Computed values

ScAgGa (space group P63/mmc), (11-20) surface, 4.4 Å film by PBEsol → DOS within ~0.2 eV of E$_F$ 0.952 states/eV per atom
tetragonal PdRh$_8$(110) (space group I4/mmm, tetragonal), film thickness 11.4 Å by WC → DOS within ~0.2 eV of E$_F$ 1.631 states/eV per atom
RhAl3 (space group P63/mmc), (0001) surface, 15.5 Å film by WC → DOS within ~0.2 eV of E$_F$ 0.480 states/eV per atom
RhNi3 (space group I4/mmm), (100) surface, 3.5 Å film by PBEsol+SOC → DOS within ~0.2 eV of E$_F$ 1.758 states/eV per atom, maximum site-projected spin moment 0.880 μB, maximum on-site orbital magnetic moment (absolute value) 0.063 μB
monoclinic WTa$_{10}$(100) (space group C2/m, monoclinic), film thickness 17.5 Å by r2SCAN → DOS within ~0.2 eV of E$_F$ 1.065 states/eV per atom
orthorhombic Ni$_2$KSb$_2$P$_2$ (space group Immm, orthorhombic) by PBEsol → DOS within ~0.2 eV of E$_F$ 0.416 states/eV per atom, G$_{VRH}$ 24.48 GPa, VRH-averaged elastic modulus E 65.86 GPa, Hill-averaged Poisson ratio 0.345, v$_L$ (polycrystal) 4.568 km s⁻¹, aggregate shear-wave velocity V$_S$ 2.220 km s⁻¹
tetragonal Ga$_3$Nb$_4$Ta(101) (space group I4/mcm, tetragonal), film thickness 11.3 Å by r2SCAN (remark: doubtful: the average over energy may be far from the value at the Fermi level itself, and can even change the other way) → DOS within ~0.2 eV of E$_F$ 0.819 states/eV per atom
tetragonal CuNiRhTa(100) (space group I-4m2, tetragonal), film thickness 3.8 Å by HSE12s → DOS within ~0.2 eV of E$_F$ 0.672 states/eV per atom